Calculated properties

KIrO4 (I41/a, tetragonal) was studied in r²SCAN, where its D_calc equals 4.81 g/cm^3 and its cohesion energy equals 4.15 eV atom⁻¹.

CuSi2 (P-3m1, trigonal) was studied in r²SCAN, where its ΔHf equals 0.0 eV atom⁻¹.

Within r²SCAN, TbZrVO6 (P-1, triclinic) is found to have a ΔHf of -3.4 eV atom⁻¹.

Fe6Be6Al (R-3m) was studied in r²SCAN, where its volume per atom equals 10 Å³/atom.

Ni2Sb2Se5 (P2/m) was studied in r2SCAN+rVV10, where its ΔHf equals -0.2 eV atom⁻¹.

Within r²SCAN, Zr4W4Re5 (C2/m, monoclinic) is found to have a D_calc of 14.81 g/cm^3, a decomposition energy (negative if stable) of 42 meV/atom, a cohesion energy of 7.36 eV atom⁻¹ and a density of states at the Fermi level of 0.60 per eV per atom.

Within r²SCAN, BiFeO3 (Cc) is found to have a ΔHf of -1.4 eV atom⁻¹.

Within r²SCAN, CeTiGe2 (P4/mmm, tetragonal) is found to have a net spin moment of 0.0 μB/atom.

AlTiTaN4 (I-4m2, tetragonal) was studied in r²SCAN, where its net spin moment equals 0.0 μB/atom.

Sc3TiO2N2 (R-3m) was studied in r²SCAN, where its volume per atom equals 11 Å³/atom.

Within r²SCAN, the Li14ZnSn(102) surface (P4/mmm, tetragonal) is found to have an E_surf of 0.5 J m⁻².

Within r²SCAN, LiCo2Al (I4/mmm, tetragonal) is found to have a ΔHf of -0.1 eV atom⁻¹.

Within HSE, N2S3Cl (C2/m) is found to have a computed smallest direct band-gap energy Eg,dir of 1.70 eV.

Within HSE06+D3, N2SeS2Cl (Pbca, orthorhombic) is found to have a computed smallest direct band-gap energy Eg,dir of 2.06 eV, a D_calc of 2.92 g/cm^3 and a decomposition energy (negative if stable) of 437 meV/atom.

FeOs (P4/nmm, tetragonal) was studied in r²SCAN, where its D_calc equals 15.65 g/cm^3, its decomposition energy (negative if stable) equals 134 meV/atom, its cohesion energy equals 6.26 eV atom⁻¹ and its density of states at the Fermi level equals 0.79 per eV per atom.

Within r2SCAN+rVV10, CuHg3AlO5 (P21/c, monoclinic) is found to have a site magnetic moment (max.) of 0.59 μ_B, a net magnetization of 0.00 T and an energy gain of the FM state over the most stable alternative spin configuration of -24 meV per magnetic atom.

bismuth (Bi) (I41/a, tetragonal) was studied in r2SCAN+rVV10, where its ΔHf equals 0.1 eV atom⁻¹.

TiW2O7 (P21/c, monoclinic) was studied in r2SCAN+U+rVV10, where its volume per atom equals 11 Å³/atom.

Within r²SCAN, Ba3ScInN4 (C2/c, monoclinic) is found to have a site magnetic moment (max.) of 0.23 μ_B, a net magnetization of 0.00 T, a spin polarization ratio at the Fermi energy (absolute value) of 0.00 % and an energy gain of the FM state over the most stable alternative spin configuration of -40 meV per magnetic atom.

Zn3SnSe5 (Pmma, orthorhombic) was studied in r2SCAN+rVV10, where its ΔHf equals -0.6 eV atom⁻¹.

Cr4Te5 (I4/m, tetragonal) was studied in r²SCAN, where its bulk elastic modulus equals 53 GPa.

PbSn2 (C2/m) was studied in r²SCAN, where its bulk elastic modulus equals 37 GPa.

Ni2MnGa (I4/mmm, tetragonal) was studied in GGA-PBEsol, where its D_calc equals 8.67 g/cm^3, its decomposition energy (negative if stable) equals 24 meV/atom and its density of states at the Fermi level equals 0.39 per eV per atom. Experimentally, Ni2MnGa (cubic austenite, Fm-3m) has a density of 8.1 g/cm³ (single crystal, composition close to stoichiometric).

Within r²SCAN, Ti3B2 (Pnnm, orthorhombic) is found to have a net spin moment of 0.0 μB/atom.

Within r2SCAN+rVV10, V3NiSb5 (P21) is found to have a D_calc of 7.27 g/cm^3, a decomposition energy (negative if stable) of 67 meV/atom, a cohesion energy of 3.94 eV atom⁻¹ and a density of states at the Fermi level of 0.36 per eV per atom.

Within PBEsol+DMFT at 600 K with a fixed double counting, paramagnetic, Fe2GeSi (P21, monoclinic) (double counting: fixed, bands: pbesol, kelvin: 600) is found to have a DMFT-calculated electronic gap of the paramagnet of 0.0 eV, a mass enhancement m*/m from DFT+DMFT of 1.81, a coefficient of the T-linear electronic heat capacity per formula unit in DMFT of 20.9 mJ/(mol K²), a maximum persistent local moment μ_loc (one Cartesian component, paramagnetic DMFT) of 0.59 μ_B and a maximum instantaneous local moment along a single axis (DMFT) of 1.76 μ_B.

Al3B2 (R-3m, rhombohedral) was studied in r²SCAN, where its ΔHf equals 0.0 eV atom⁻¹.

KTl8ScTe6 (I4/m, tetragonal) was studied in r2SCAN+rVV10, where its bulk elastic modulus equals 23 GPa.

NiIn3O6 (R-3) was studied in r2SCAN+U (remark: the magnetic order is undecided), where its site magnetic moment (max.) equals 1.70 μ_B, its net magnetization equals 0.10 T and its energy gain of the FM state over the most stable alternative spin configuration equals 1 meV per magnetic atom.

BaSrGe (Pnma, orthorhombic) was studied in r²SCAN, where its volume per atom equals 36 Å³/atom.

Mg9CoPd2Au6 (P-31m) was studied in r²SCAN, where its D_calc equals 9.18 g/cm^3, its decomposition energy (negative if stable) equals 39 meV/atom, its cohesion energy equals 3.27 eV atom⁻¹ and its density of states at the Fermi level equals 0.27 per eV per atom.

Within r2SCAN+rVV10, V2MoS6 (P63/mmc, hexagonal) is found to have a D_calc of 4.05 g/cm^3, a decomposition energy (negative if stable) of 11 meV/atom and a density of states at the Fermi level of 0.11 per eV per atom.